Simulation summary

Calculations on cubic Ti2Co (space group Fd-3m, no. 227) with PBEsol yield an enthalpy of formation of -0.29 eV per atom.